ordered PtSi₀.₇₅Ge₁.₂₅ (P4̄3m, #215); HSE06; mean density of states in a window of roughly ±0.4 eV centred on EF 0.293 states/eV per atom; maximum zone-centre phonon frequency ω_max of the modelled cell 318.7 cm-1
CoFe₄Ga (P4/mmm, #123); PBEsol; mean density of states in a window of roughly ±0.4 eV centred on EF 0.978 states/eV per atom; spin polarization near the Fermi level -19.79 %; maximum atom-resolved spin moment 2.594 Bohr magnetons
Al₄Co₄TaTi (Cmmm, #65); rev-vdW-DF2; mean density of states in a window of roughly ±0.4 eV centred on EF 0.879 states/eV per atom; spin polarization near the Fermi level -37.12 %; maximum atom-resolved spin moment 1.351 Bohr magnetons
Sc6CuAuIn4 (I4/mmm); vdW-DF3-opt2; mean density of states in a window of roughly ±0.4 eV centred on EF 0.862 states/eV per atom
IrRhSnTi (I4̄m2, #119); r2SCAN; mean density of states in a window of roughly ±0.4 eV centred on EF 0.451 states/eV per atom; maximum zone-centre phonon frequency ω_max of the modelled cell 304.0 cm-1; energy relative to the composition-weighted average of TiRh₂Sn and TiIr₂Sn in their I4/mmm forms -10.09 meV/atom
InLa₃Tl (Imm2, #44); WC; mean density of states in a window of roughly ±0.4 eV centred on EF 1.101 states/eV per atom
Al₂Co₃Ti (P4/mmm, #123); optB88-vdW; mean density of states in a window of roughly ±0.4 eV centred on EF 0.661 states/eV per atom; spin polarization near the Fermi level 16.77 %; maximum atom-resolved spin moment 0.428 Bohr magnetons
RhO2 (R-3m); rVV10; mean density of states in a window of roughly ±0.4 eV centred on EF 0.864 states/eV per atom; maximum zone-centre phonon frequency ω_max of the modelled cell 504.9 cm-1
Ca₂GaGe₂Rh₆Sn (P6̄m2, #187); r2SCAN; mean density of states in a window of roughly ±0.4 eV centred on EF 0.448 states/eV per atom; maximum zone-centre phonon frequency ω_max of the modelled cell 325.3 cm-1
AgGeSb (P2₁3, #198); TPSS (remark: doubtful); mean density of states in a window of roughly ±0.4 eV centred on EF 0.519 states/eV per atom
AuZn (Pmma, #51), constrained to the AuAg lattice; r2SCAN; mean density of states in a window of roughly ±0.4 eV centred on EF 0.312 states/eV per atom; maximum zone-centre phonon frequency ω_max of the modelled cell 125.9 cm-1
CrPt5 (P4/mmm); PBEsol; mean density of states in a window of roughly ±0.4 eV centred on EF 1.201 states/eV per atom; spin polarization near the Fermi level 4.82 %; maximum atom-resolved spin moment 0.464 Bohr magnetons
Ca2Mg2Au4AlGa (C222); r2SCAN; mean density of states in a window of roughly ±0.4 eV centred on EF 0.437 states/eV per atom; maximum zone-centre phonon frequency ω_max of the modelled cell 319.1 cm-1; energy relative to the composition-weighted average of CaMgAu₂Al and CaMgAu₂Ga in their I4̄m2 forms -0.618 meV/atom
K2AuBr2Cl2 (Cmmm); HSE06 (remark: doubtful: a missing or small moment may come from starting with too little spin, or none); mean density of states in a window of roughly ±0.4 eV centred on EF 0.316 states/eV per atom
PtTeSe (P3m1); TM; mean density of states in a window of roughly ±0.4 eV centred on EF 0.332 states/eV per atom
CN₅V₂W₄ (P3m1, #156); PBEsol; mean density of states in a window of roughly ±0.4 eV centred on EF 0.492 states/eV per atom; VRH shear modulus G 184.2 GPa; Hill-averaged Young's modulus 475.1 GPa; C11 684.6 GPa; C12 249.2 GPa; C13 206.5 GPa
ordered NiSn₁.₂₅Ge₀.₇₅ (P4̄3m, #215), +2.4% axial strain along [001] at fixed cross-section; r2SCAN+SOC; mean density of states in a window of roughly ±0.4 eV centred on EF 0.358 states/eV per atom; E(ε) − E(0) 5.239 meV/atom; stress along the uniaxial loading direction (positive for tension) 3.790 GPa
GeMnZn (I4/mmm, #139); r2SCAN; mean density of states in a window of roughly ±0.4 eV centred on EF 0.381 states/eV per atom; spin polarization near the Fermi level -18.07 %; maximum zone-centre phonon frequency ω_max of the modelled cell 289.2 cm-1; maximum atom-resolved spin moment 2.655 Bohr magnetons
SeTe₂Ti (P2₁/m, #11); TM; mean density of states in a window of roughly ±0.4 eV centred on EF 0.291 states/eV per atom
B₄Ca₂NNi₄O (Cmmm, #65); HSE06; mean density of states in a window of roughly ±0.4 eV centred on EF 0.256 states/eV per atom
Mg4Mn4Si3Ge (I4mm); r2SCAN (remark: not the ground state); mean density of states in a window of roughly ±0.4 eV centred on EF 0.516 states/eV per atom; spin polarization near the Fermi level -14.93 %; maximum zone-centre phonon frequency ω_max of the modelled cell 355.4 cm-1; maximum atom-resolved spin moment 2.669 Bohr magnetons; energy relative to the composition-weighted average of MgMnSi and MgMnGe in their P4/nmm forms 9.209 meV/atom
Co₂NbTi₈V (I4/mmm, #139), (001) in-plane biaxial strain of +1%; r2SCAN; mean density of states in a window of roughly ±0.4 eV centred on EF 1.485 states/eV per atom
Sc6NiRu2Ir3 (C2/m), +2% uniaxial strain along [010]; PBEsol; mean density of states in a window of roughly ±0.4 eV centred on EF 0.354 states/eV per atom; E(ε) − E(0) 4.187 meV/atom; stress along the uniaxial loading direction (positive for tension) 4.018 GPa
CoSi₂ (I4/mcm, #140); LDA; mean density of states in a window of roughly ±0.4 eV centred on EF 0.352 states/eV per atom
CoNi2Fe3 (C2/m); r2SCAN (remark: doubtful: it relaxed to a cell whose proportions differ from the given one's by over 8%); mean density of states in a window of roughly ±0.4 eV centred on EF 0.750 states/eV per atom; spin polarization near the Fermi level -65.07 %; VRH shear modulus G 62.31 GPa; Hill-averaged Young's modulus 167.8 GPa; maximum zone-centre phonon frequency ω_max of the modelled cell 291.3 cm-1; maximum atom-resolved spin moment 3.051 Bohr magnetons
CdCu₄O₆Sr (Pmm2, #25), (001) in-plane biaxial strain of +1.2%; r2SCAN+D3(BJ); mean density of states in a window of roughly ±0.4 eV centred on EF 0.294 states/eV per atom; E(ε) − E(0) 2.661 meV/atom; mean in-plane stress (negative in compression) 2.912 GPa
BCoFe (Ima2, #46); PBEsol+SOC; mean density of states in a window of roughly ±0.4 eV centred on EF 0.828 states/eV per atom; maximum atom-resolved spin moment 2.063 Bohr magnetons; magnitude of the largest atomic orbital magnetic moment 0.039 Bohr magnetons
Ni₃PdV₈ (C2/m, #12); r2SCAN; mean density of states in a window of roughly ±0.4 eV centred on EF 1.007 states/eV per atom; maximum zone-centre phonon frequency ω_max of the modelled cell 325.8 cm-1; energy relative to the composition-weighted average of V₂Pd and V₂Ni in their Fmmm forms 9.004 meV/atom
hexagonal close-packed Ag; r2SCAN; mean density of states in a window of roughly ±0.4 eV centred on EF 0.264 states/eV per atom; direction-averaged ωp 9.243 eV; bare in-plane plasma frequency ωp,ab 9.235 eV; c-axis Drude plasma frequency 9.260 eV; directionally averaged resistivity–mean free path product 8.433 10⁻¹⁶ Ω m²; (ρλ)_ab 8.269 10⁻¹⁶ Ω m² [measured: Ag (Fm-3m): plasma energy = 9.2 eV (Drude fit with constant interband permittivity), plasma energy = 9 eV (approximate, Drude plasma energy), plasma energy = 9 eV]
InPt₃ (R3̄m, #166); rSCAN; mean density of states in a window of roughly ±0.4 eV centred on EF 0.661 states/eV per atom
FeNb₁₁ (Immm, #71); WC; mean density of states in a window of roughly ±0.4 eV centred on EF 1.155 states/eV per atom
Re₃S₆Se₂Sn (P3m1, #156); r2SCAN+D3(BJ); mean density of states in a window of roughly ±0.4 eV centred on EF 0.516 states/eV per atom